According to PBE, a titanium dioxide-II(100) slab [Pbcn] (9.1 Å film) (remark: doubtful: it includes the strain energy of another functional's geometry) has a surface energy σ of 1.20 J/m². In experiments on TiO2 (rutile, P42/mnm), the mean surface energy is 2.2 J/m² (anhydrous surface).
At the PBE level, the (111) surface of L12 LaPd3 [Pm-3m] (12.2 Å film) shows a surface energy σ of 1.08 J/m².
At the WC level, a tetragonal yttrium orthovanadate(110) slab [I41/amd] (10.1 Å film) shows a surface energy σ of 0.86 J/m².
According to PBEsol, a tetragonal Hf5C2N3(110) slab [I4/mmm] (4.5 Å film) has a surface energy σ of 1.94 J/m².
According to MACE-MPA-0 (machine-learned potential), the (110) surface of BaMnAu2 [P4/mmm] (7.3 Å film) has a surface energy σ of 0.24 J/m².
At the PBE level, a L12 PtFe3(111) slab [Pm-3m] (6.5 Å film) shows a surface energy σ of 1.91 J/m².
According to r2SCAN, a rhombohedral Mo2WNb2(0001) slab [R-3m] (9.2 Å film) (remark: doubtful: it includes the strain energy of another functional's geometry) has a surface energy σ of 3.47 J/m².
According to LDA, the (001) surface of B20 RuGe [P213] (12.2 Å film) (remark: doubtful: it includes the strain energy of another functional's geometry) has a surface energy σ of 2.06 J/m².
According to PET-OMat-S (machine-learned potential), the (110) surface of InN [F-43m] (7.1 Å film) has a surface energy σ of 1.30 J/m².
According to PBEsol, the (10-10) surface of CsMgCl3 [P63/mmc] (18.7 Å film) has a surface energy σ of 0.11 J/m².
According to PET-OMAD-S+D3(BJ) (machine-learned potential), a trigonal Zn2Cd2S3Te(11-20) slab [P3m1] (8.1 Å film) has a surface energy σ of 0.43 J/m².
At the PBE level, the (10-10) surface of Ba4HgCdSn2 [R-3m] (8.7 Å film) shows a surface energy σ of 0.51 J/m².
According to PBE, the (010) surface of Sr4In2PN [Amm2] (5.9 Å film) has a surface energy σ of 0.65 J/m².
At the EAM (force field) level, a hexagonal Ag3Au(0001) slab [P63/mmc] (9.6 Å film) shows a surface energy σ of 0.94 J/m².
According to PET-OMat-S (machine-learned potential), a rhombohedral Al3Ga2P4As(11-20) slab [R3m] (7.9 Å film) has a surface energy σ of 0.77 J/m².
According to SevenNet-l3i5 (machine-learned potential), a rhombohedral aluminum carbide(11-20) slab (6.7 Å film) has a surface energy σ of 1.75 J/m².
At the PBE level, a hcp cesium(0001) slab (4.4 Å film) shows a surface energy σ of 0.06 J/m².
According to PBEsol, a trigonal ordered AlAs0.5Sb0.5(11-20) slab [P3m1] (4.2 Å film) has a surface energy σ of 0.54 J/m².
At the MACE-MPA-0 (machine-learned potential) level, a tetragonal niobium arsenide(110) slab [I41md] (7.3 Å film) shows a surface energy σ of 1.70 J/m².
According to PBEsol, a rhombohedral ordered ZnSe0.5Te0.5(11-20) slab [R3m] (8.3 Å film) has a surface energy σ of 0.32 J/m².
At the PBE level, a β-AlGaO3(001) slab [C2/m] (5.6 Å film) shows a surface energy σ of 1.78 J/m².
According to revPBE, a rhombohedral ordered AlP0.5As0.5(11-20) slab [R3m] (5.9 Å film) (remark: doubtful: it includes the strain energy of another functional's geometry) has a surface energy σ of 0.74 J/m².
According to PBEsol, the (100) surface of HfNi2GaAs [I4mm] (7.6 Å film) (remark: doubtful: it includes the strain energy of another functional's geometry) has a surface energy σ of 1.35 J/m².
According to PBEsol, the (10-10) surface of Al5GaN6 [P31m] (4.7 Å film) has a surface energy σ of 2.49 J/m².